Calculated properties

We ran transition-state theory with Eckart tunneling on r2SCAN-D4//ωB97X-D3(BJ) on the gas-phase reaction Si(CH3)3(NHSi(CH3)3) + cyclo[NHSiH2NHSiH2] → Si(CH3)3(NHSiH2NHSiH2NHSi(CH3)3) (second reactant: a molecular model of a silazane ring of two Si; surface modeled: silicon nitride) (remark: not checked against measurements; a structure keeps a stray imaginary mode) and found that its log10 of the bimolecular rate constant in cm³/(molecule·s) at 100 °C (high-pressure limit) is -28.8, its log10 of the bimolecular rate constant in cm³/(molecule·s) at 200 °C (high-pressure limit) is -26.5, its log10 of the bimolecular rate constant in cm³/(molecule·s) at 300 °C (high-pressure limit) is -24.9 and its log10 of the bimolecular rate constant in cm³/(molecule·s) at 400 °C (high-pressure limit) is -23.7. When the gas-phase oxidative addition Rh(hfac)(CO)2 + H2 → RhH2(hfac)(CO)2 (hfac: hexafluoroacetylacetonate) is calculated with transition-state theory with Eckart tunneling on ωB97M-V//ωB97X-D3(BJ) (remark: this method missed its lab check on rates; may be far slower at low pressure), the log10 of the bimolecular rate constant in cm³/(molecule·s) at 100 °C (high-pressure limit) is -23.4, the log10 of the bimolecular rate constant in cm³/(molecule·s) at 200 °C (high-pressure limit) is -20.8, the log10 of the bimolecular rate constant in cm³/(molecule·s) at 300 °C (high-pressure limit) is -19.2 and the log10 of the bimolecular rate constant in cm³/(molecule·s) at 400 °C (high-pressure limit) is -18.0.